Calculated properties

compound & symmetry & system & functional & remark & result \\
\hline
CdZrF6 & Fm-3m & neutral native F interstitial, periodic cell with 32 atoms & r²SCAN+D3(BJ) & - & net spin moment of the cell 1 μB; largest spin moment on one atom 0.855 μB \\
Rb3KZn2Ge2 & Pm & Ba substituting for Rb (site 3 of 3), 1 in 12 & AM05 & doubtful & net spin moment of the cell 0.084 μB; largest spin moment on one atom 0.003 μB \\
Ba2CaSnSe4 & P2/m & Bi dopant on a Se site (next to 3 Ba, 1 Ca and 2 Sn), sublattice concentration 1/16 & r²SCAN+D3(BJ) & - & net spin moment of the cell 1 μB; largest spin moment on one atom 0.239 μB \\
MgLa2PtO6 & P2_1/c & Cu dopant on a Mg site, sublattice concentration 1/4 & PBEsol+U & - & net spin moment of the cell 1 μB; largest spin moment on one atom 0.722 μB \\
beta-GaS & - & Ca dopant on a Ga site, sublattice concentration 1/16 & r²SCAN+rVV10 & - & net spin moment of the cell 1 μB; largest spin moment on one atom 0.226 μB \\
6H-ZnS & - & B dopant on a Zn site (site 2 of 3), sublattice concentration 1/18 & hybrid DFT (HSE06) & doubtful & net spin moment of the cell 0.499 μB; largest spin moment on one atom 0.066 μB \\
orthorhombic PVO4 & Cmcm & Sn dopant on a P site, sublattice concentration 1/6 & vdW-DF2 & not the ground state & net spin moment of the cell 11 μB; largest spin moment on one atom 1.817 μB \\
CaWO4 & C2/c & Ta dopant on a W site, sublattice concentration 1/4 & PBEsol+SOC & - & net spin moment of the cell 0.995 μB; largest spin moment on one atom 0.125 μB; largest orbital moment on one atom, in size 0.005 μB \\